{"formula": "MoTaN2", "sg": "P3m1", "case": "niobium-on-molybdenum substitution (Nb_Mo) (site 2 of 2), sublattice concentration 1/8", "xc": "DFT-PBEsol", "length of lattice vector a [Å]": 2.878, "length of lattice vector c [Å]": 11.47, "average nearest-neighbor distance at the 6-coordinate dopant site [Å]": 2.213, "relative variation of the volume per atom [%]": 0.465}
{"formula": "Hf2ZrTiO8", "sg": "I-4", "xc": "DFT-PBE", "remark": "doubtful: it includes the strain energy of another functional's geometry", "mixing energy relative to HfZrO4 and HfTiO4 in the I41/a structure [meV/atom]": 0.978}
{"formula": "ordered Cd0.5Hg0.5Te", "case": "thin film exposing the (11-20) face, thickness ≈ 7 Å, indexed as {110} in the underlying cubic cell", "xc": "HSE06@PBE", "conduction band minimum below the vacuum level [eV]": 3.90}
{"formula": "BAl2InSb2As2", "sg": "Amm2", "xc": "DFT-PBE", "remark": "doubtful: it includes the strain energy of another functional's geometry", "mixing energy relative to BAl3Sb2As2 and BIn3Sb2As2 in the Amm2 structure [meV/atom]": 19.30}
{"formula": "WNbS2Se2", "sg": "P-6m2", "case": "neutral missing tungsten atom (v_W), supercell size: 24 atoms, reference: pure elements", "xc": "DFT (LDA)", "remark": "doubtful: it includes the strain energy of another functional's geometry", "ΔEf [eV]": 6.22}
{"formula": "ordered LiI0.75Cl0.25", "sg": "Pm-3m", "xc": "rSCAN", "remark": "doubtful: it includes the strain energy of another functional's geometry", "mixing energy relative to LiCl and LiI in the Fm-3m structure [meV/atom]": 55.58}
{"formula": "AlScLa2O6(11-20) surface", "sg": "R-3", "case": "5.6 Å thick film", "xc": "DFT-PBEsol", "surface energy σ [J m⁻²]": 1.12}
{"formula": "ordered Ga0.5Al0.5Sb", "sg": "R3m", "xc": "RPBE", "remark": "doubtful: it includes the strain energy of another functional's geometry", "formation energy per atom [eV atom⁻¹]": -0.18}
{"formula": "WMoN2", "sg": "P63/mmc", "case": "O substituting for N, 6.25% O", "xc": "DFT-PBEsol", "length of lattice vector a [Å]": 2.842, "length of lattice vector c [Å]": 11.42, "average nearest-neighbor distance at the 6-coordinate dopant site [Å]": 2.231, "relative variation of the volume per atom [%]": 0.433}
{"formula": "ordered SnS0.5Se0.5", "sg": "Amm2", "case": "free-standing 2D crystal, 1 ML", "xc": "rev-vdW-DF2", "direction-averaged hole mass mh (harmonic mean) [m0]": 0.135}
{"formula": "Sn3Pt2", "sg": "P63/mmc", "xc": "DFT (r2SCAN)", "electronic density of states near the Fermi level (within about 0.2 eV) [states/eV per atom]": 0.307}
{"formula": "rock-salt europous oxide", "case": "neutral missing oxygen atom (v_O), O-rich limit, 32-atom supercell", "xc": "DFT-PBEsol", "ΔEf [eV]": 6.48}
{"formula": "InScYN3", "sg": "Amm2", "xc": "DFT-PBE", "me* [m0]": 0.31}
{"formula": "ordered W0.5Mo0.5Se2", "sg": "Pmma", "case": "free-standing 2D crystal, 1 ML", "xc": "optB86b-vdW", "valence band maximum below the vacuum level [eV]": 5.37}
{"formula": "Ga3PAsSb(11-20) surface", "sg": "P3m1", "case": "6.1 Å thick film", "xc": "PBE+D3(BJ)", "conduction band minimum below the vacuum level [eV]": 4.65}
{"formula": "PtIrO4(100) surface", "sg": "P-421m", "case": "9.1 Å thick film", "xc": "DFT-PBE", "surface energy σ [J m⁻²]": 1.37}
{"formula": "Al5GaN6", "sg": "R3", "case": "neutral missing nitrogen atom (v_N) (site 4 of 4), 48-atom host supercell", "xc": "HSE06@PBE", "calculated largest spacing between adjacent energy levels near the Fermi level [eV]": 2.893, "calculated HOMO-LUMO energy gap ΔEHL [eV]": 0.826, "net spin magnetic moment per cell [μ_B]": 1, "highest spin magnetic moment among all atomic sites [μ_B]": 0.149}
{"formula": "Co4Pt3Pd", "sg": "Pmmm", "xc": "MACE-MPA-0 (machine-learned potential)", "bulk modulus B [GPa]": 218}
{"formula": "rutile vanadium(IV) oxide(001) surface", "case": "7.1 Å thick film", "xc": "DFT-PBEsol", "workfunction [eV]": 4.87, "observed": "VO2 (P21/c): work function = 4.81 eV"}
{"formula": "α-germanium(II) telluride(11-20) surface", "case": "4.2 Å thick film", "xc": "HSE06@PBE", "calculated band gap [eV]": 0.79, "observed": "bulk GeTe (R3m): optical gap = 0.8 eV (crystalline, approximate absorption edge, probably Burstein-shifted above the true gap)"}
{"formula": "Cd2STe", "sg": "P3m1", "xc": "hybrid DFT (HSE06)", "calculated min. direct gap [eV]": 0.984}
{"formula": "δ′-Ti2N", "sg": "I41/amd", "case": "O substituting for N, 1 in 10", "xc": "DFT-PBEsol", "electronic density of states near the Fermi level (within about 0.4 eV) [states/eV per atom]": 0.476}
{"formula": "face-centered cubic lanthanum metal", "xc": "DFT-PBEsol", "electronic density of states near the Fermi level (within about 0.2 eV) [states/eV per atom]": 1.774, "mean Fermi speed [10⁵ m/s]": 4.563}
{"formula": "C40 chromium disilicide(0001) surface", "sg": "P6222", "case": "8.5 Å thick film", "xc": "BLYP", "remark": "doubtful: it includes the strain energy of another functional's geometry", "surface energy σ [J m⁻²]": 1.18}